{"compound": "(110) CsCl-type LiAg surface", "system": "film thickness 9.0 Å", "method": "DFT (LDA)", "theoretical bandgap [eV]": 0.00}
{"compound": "TiIrBr6", "space_group": "C2", "system": "sheet, 1 layer", "method": "PBE+D3(BJ)", "remark": "doubtful: the gap is so narrow that the bands may be crossed or inverted", "theoretical bandgap [eV]": 0.11}
{"compound": "CrNbS4", "system": "ultrathin sheet", "method": "HSEsol", "theoretical bandgap [eV]": 0.00}
{"compound": "(010) ordered Sn0.2Ge0.8Se0.4Te0.6 surface", "space_group": "Cm", "system": "film thickness 8.2 Å", "method": "HSE06@PBE", "theoretical bandgap [eV]": 0.99}
{"compound": "B2NAs", "space_group": "P3m1", "method": "PBEsol0", "theoretical bandgap [eV]": 1.02}
{"compound": "(110) ordered PbSe0.2Te0.8 surface", "space_group": "I4/mmm", "system": "film thickness 9.6 Å", "method": "DFT (PBE)", "theoretical bandgap [eV]": 0.57}
{"compound": "GeO2 (germania)", "space_group": "P43212", "system": "(100) surface plane, film thickness 7.5 Å", "observed": "bulk GeO2 (amorphous): optical gap 5.63 eV", "method": "hybrid DFT (HSE06)", "theoretical bandgap [eV]": 4.47}
{"compound": "PtAg2H2", "space_group": "C2/m", "method": "DFT (PBE)", "theoretical bandgap [eV]": 0.00}